Relaxed structures from a DFT study of interstitial Nb inside the layer in free-standing monolayer 2H-WSe2

They can include metastable forms and reference structures, such as a clean host or a free molecule. Learned potentials proposed many of the starting structures, and made any amorphous part.

A slab (NbSe72W36, charge -1), relaxed in rev-vdW-DF2:
109
Lattice="19.8263 0 0 -9.9132 17.1701 0 0 0 19" pbc="T T F"
Se -0.005 2.141 7.726
Se 3.33 2.179 7.723
Se -3.117 13.242 7.707
Se 6.41 13.239 7.702
Se 6.604 1.911 7.83
Se 9.916 1.901 7.827
Se 13.228 1.897 7.826
Se 16.542 1.9 7.826
Se -1.678 4.837 7.814
Se 8.27 4.766 7.82
Se 11.57 4.759 7.82
Se 14.868 4.762 7.818
Se 1.649 4.893 7.809
Se 4.988 4.854 7.814
Se -3.309 7.636 7.81
Se 6.607 7.637 7.808
Se 9.909 7.612 7.821
Se 13.222 7.615 7.823
Se 0.001 7.655 7.806
Se 3.295 7.657 7.808
Se -1.606 10.443 7.807
Se 4.899 10.443 7.806
Se -4.912 10.467 7.818
Se 1.646 10.484 7.806
Se 8.202 10.452 7.821
Se 11.555 10.451 7.815
Se 9.768 13.225 7.77
Se -6.534 13.269 7.838
Se 0.036 13.336 7.817
Se 3.258 13.333 7.815
Se -1.662 16.207 7.83
Se 1.654 16.214 7.815
Se 4.973 16.201 7.828
Se -8.226 16.538 7.787
Se 8.34 16.134 7.909
Se -5.029 16.158 7.899
W 0.008 0.416 9.5
W 3.316 0.474 9.502
W -1.649 2.946 9.5
W 8.261 2.863 9.503
W 11.572 2.854 9.502
W 14.885 2.856 9.5
W 1.659 3.022 9.501
W 4.976 2.967 9.503
W 9.917 5.708 9.502
W 13.22 5.708 9.502
W 16.504 5.749 9.501
W -0.014 5.784 9.501
W 3.313 5.785 9.502
W 6.632 5.756 9.503
W -4.938 8.573 9.502
W -1.643 8.565 9.502
W 1.647 8.596 9.502
W 4.94 8.565 9.502
W 8.237 8.562 9.502
W 11.562 8.56 9.502
W 9.882 11.34 9.501
W 13.224 11.336 9.502
W -3.204 11.411 9.502
W 0.017 11.421 9.502
W 3.275 11.421 9.501
W 6.499 11.41 9.501
W -4.619 13.998 9.502
W 7.919 13.992 9.499
W -1.609 14.268 9.503
W 1.649 14.306 9.502
W 4.905 14.258 9.5
Nb 10.283 15.003 9.499
W -6.898 15.102 9.501
W -3.312 17.166 9.503
W 0.004 17.157 9.502
W 3.307 17.153 9.501
W 6.629 17.154 9.499
Se 8.339 16.134 11.09
Se -5.029 16.158 11.106
Se 6.604 1.911 11.176
Se 9.917 1.901 11.178
Se 13.229 1.897 11.176
Se 16.543 1.899 11.174
Se -1.678 4.836 11.188
Se 8.27 4.767 11.186
Se 11.57 4.759 11.185
Se 14.868 4.761 11.184
Se 1.648 4.893 11.195
Se 4.988 4.855 11.191
Se -3.309 7.636 11.194
Se 6.607 7.638 11.196
Se 9.909 7.613 11.183
Se 13.222 7.615 11.181
Se 0.001 7.655 11.197
Se 3.295 7.657 11.197
Se -1.606 10.443 11.198
Se 4.9 10.444 11.197
Se -4.912 10.467 11.187
Se 1.647 10.484 11.198
Se 8.202 10.453 11.181
Se 11.554 10.452 11.188
Se 9.768 13.226 11.23
Se -6.535 13.269 11.166
Se 0.037 13.336 11.187
Se 3.259 13.334 11.187
Se -1.662 16.207 11.176
Se 1.655 16.214 11.188
Se 4.974 16.201 11.172
Se -8.228 16.537 11.214
Se -0.006 2.14 11.275
Se 3.329 2.178 11.281
Se -3.117 13.242 11.298
Se 6.411 13.24 11.297

A slab (NbSe72W36, charge -2, net moment 1 μB), relaxed in r2SCAN+rVV10:
109
Lattice="19.7951 0 0 -9.8975 17.143 0 0 0 19" pbc="T T F"
Se -0.012 2.143 7.742
Se 3.311 2.195 7.734
Se -3.105 13.202 7.716
Se 6.412 13.225 7.721
Se 9.883 1.887 7.843
Se 13.199 1.891 7.843
Se 16.511 1.897 7.844
Se 11.545 4.744 7.836
Se -1.676 4.832 7.83
Se 8.251 4.756 7.835
Se 14.84 4.751 7.834
Se 1.648 4.897 7.829
Se 4.977 4.865 7.823
Se -3.302 7.62 7.826
Se 0.005 7.647 7.821
Se 6.6 7.633 7.823
Se 9.892 7.599 7.836
Se 13.199 7.597 7.839
Se 3.293 7.657 7.819
Se -4.898 10.439 7.828
Se -1.595 10.424 7.826
Se 4.902 10.434 7.822
Se 8.197 10.439 7.835
Se 11.544 10.436 7.834
Se 1.654 10.469 7.819
Se 9.761 13.209 7.787
Se 0.047 13.309 7.831
Se 3.264 13.314 7.831
Se -1.663 16.161 7.843
Se 1.651 16.186 7.832
Se 4.968 16.177 7.844
Se -8.204 16.523 7.806
Se 6.568 1.907 7.853
Se -6.507 13.244 7.869
Se -5.031 16.124 7.909
Se 8.329 16.119 7.921
W 0.01 0.425 9.5
W 3.313 0.498 9.5
W 11.54 2.841 9.5
W -1.653 2.946 9.5
W 8.235 2.857 9.5
W 14.855 2.85 9.5
W 1.646 3.024 9.5
W 4.927 2.994 9.5
W 9.897 5.698 9.5
W 13.195 5.693 9.5
W 16.476 5.738 9.5
W -0.015 5.783 9.5
W 3.317 5.798 9.5
W 6.62 5.755 9.5
W -1.637 8.548 9.5
W 11.542 8.544 9.5
W -4.929 8.553 9.5
W 1.65 8.588 9.5
W 4.936 8.56 9.5
W 8.226 8.554 9.5
W 9.87 11.323 9.5
W 13.222 11.303 9.5
W -3.201 11.386 9.5
W 0.034 11.402 9.5
W 3.279 11.404 9.5
W 6.501 11.4 9.5
W -4.59 13.976 9.5
W 7.919 13.978 9.5
W -1.608 14.208 9.5
W 4.907 14.237 9.5
W 1.657 14.281 9.5
Nb 10.278 14.994 9.5
W -6.869 15.098 9.5
W -3.306 17.123 9.5
W -0.001 17.119 9.5
W 3.304 17.125 9.5
W 6.62 17.129 9.5
Se 6.568 1.907 11.147
Se -6.507 13.244 11.13
Se -5.031 16.124 11.09
Se 8.329 16.119 11.079
Se 9.883 1.887 11.158
Se 13.199 1.891 11.158
Se 16.511 1.897 11.157
Se 11.544 4.744 11.164
Se -1.676 4.832 11.17
Se 8.251 4.756 11.166
Se 14.84 4.751 11.166
Se 1.648 4.897 11.172
Se 4.977 4.865 11.177
Se -3.302 7.62 11.175
Se 0.005 7.647 11.18
Se 6.6 7.633 11.177
Se 9.892 7.599 11.165
Se 13.199 7.598 11.162
Se 3.293 7.658 11.182
Se -4.898 10.439 11.173
Se -1.595 10.425 11.174
Se 4.902 10.435 11.178
Se 8.197 10.439 11.165
Se 11.544 10.436 11.166
Se 1.654 10.469 11.182
Se 9.761 13.209 11.212
Se 0.047 13.309 11.169
Se 3.264 13.314 11.17
Se -1.663 16.161 11.157
Se 1.651 16.186 11.168
Se 4.968 16.177 11.156
Se -8.204 16.523 11.194
Se -0.012 2.143 11.259
Se 3.312 2.195 11.266
Se -3.105 13.202 11.284
Se 6.412 13.225 11.279

A slab (NbSe72W36, charge -2, net moment 1 μB), relaxed in rev-vdW-DF2:
109
Lattice="19.8263 0 0 -9.9132 17.1701 0 0 0 19" pbc="T T F"
Se -0.011 2.143 7.72
Se 3.321 2.188 7.715
Se -3.111 13.228 7.697
Se 6.416 13.246 7.699
Se 6.585 1.907 7.834
Se 9.902 1.894 7.826
Se 13.223 1.898 7.826
Se 16.541 1.901 7.828
Se -1.675 4.839 7.813
Se 8.265 4.764 7.818
Se 11.566 4.756 7.82
Se 14.867 4.761 7.818
Se 1.654 4.896 7.816
Se 4.985 4.865 7.809
Se -3.306 7.633 7.81
Se 6.608 7.642 7.807
Se 9.907 7.613 7.819
Se 13.221 7.613 7.822
Se 0.005 7.657 7.803
Se 3.296 7.667 7.799
Se -1.597 10.442 7.809
Se 4.906 10.448 7.806
Se -4.901 10.458 7.808
Se 1.654 10.485 7.802
Se 8.203 10.456 7.818
Se 11.56 10.455 7.82
Se 9.773 13.227 7.771
Se 0.041 13.335 7.818
Se 3.265 13.334 7.813
Se -1.665 16.197 7.823
Se 1.654 16.215 7.816
Se 4.974 16.202 7.827
Se -8.223 16.54 7.793
Se -6.52 13.26 7.85
Se -5.038 16.147 7.9
Se 8.343 16.139 7.91
W 0.006 0.426 9.5
W 3.321 0.489 9.5
W 11.561 2.849 9.5
W 8.251 2.862 9.5
W 14.881 2.858 9.5
W -1.649 2.951 9.5
W 1.65 3.014 9.5
W 4.943 2.986 9.5
W 9.914 5.709 9.5
W 13.22 5.706 9.5
W 16.506 5.747 9.5
W -0.014 5.789 9.5
W 3.324 5.806 9.5
W 6.631 5.76 9.5
W -4.935 8.571 9.5
W -1.638 8.562 9.5
W 1.652 8.599 9.5
W 4.939 8.569 9.5
W 8.237 8.567 9.5
W 11.56 8.559 9.5
W 9.876 11.343 9.5
W 13.249 11.321 9.5
W -3.204 11.407 9.5
W 0.031 11.42 9.5
W 3.281 11.422 9.5
W 6.506 11.419 9.5
W -4.599 13.997 9.5
W 7.922 13.996 9.5
W -1.618 14.248 9.5
W 1.658 14.306 9.5
W 4.91 14.258 9.5
Nb 10.288 15.01 9.5
W -6.892 15.107 9.5
W -3.312 17.151 9.5
W -0.001 17.151 9.5
W 3.309 17.155 9.5
W 6.631 17.155 9.5
Se -6.52 13.26 11.15
Se -5.038 16.147 11.1
Se 8.343 16.139 11.089
Se 6.585 1.907 11.167
Se 9.902 1.894 11.175
Se 13.223 1.898 11.174
Se 16.541 1.901 11.173
Se -1.675 4.839 11.188
Se 8.265 4.764 11.182
Se 11.566 4.756 11.181
Se 14.867 4.761 11.183
Se 1.654 4.896 11.185
Se 4.985 4.865 11.192
Se -3.306 7.633 11.191
Se 6.608 7.642 11.193
Se 9.907 7.613 11.181
Se 13.221 7.614 11.178
Se 0.005 7.657 11.197
Se 3.296 7.667 11.201
Se -1.597 10.442 11.192
Se 4.906 10.448 11.194
Se -4.901 10.458 11.192
Se 1.655 10.485 11.199
Se 8.203 10.456 11.182
Se 11.56 10.456 11.18
Se 9.773 13.227 11.228
Se 0.041 13.336 11.182
Se 3.265 13.334 11.187
Se -1.665 16.197 11.177
Se 1.654 16.215 11.185
Se 4.975 16.202 11.173
Se -8.223 16.539 11.207
Se -0.011 2.142 11.281
Se 3.321 2.187 11.286
Se -3.111 13.228 11.303
Se 6.416 13.246 11.3
